Simulation summary

With PBEsol, we obtain for Ga substituting for Co (site 2 of 2) in Ru7Co3 [P-6m2] (16.7% Ga) a density of states within about 0.4 eV of the Fermi level of 0.969 states/eV per atom, a spin polarisation near the Fermi level of -4.18 %, a net spin moment of the cell of 5.585 μB and a largest spin moment on one atom of 1.210 μB. With LDA, we obtain for Ga1 O1 Sc2 Y1 [No. 63] (remark: doubtful: it includes the strain energy of another functional's geometry) a formation energy of -1.66 eV/atom.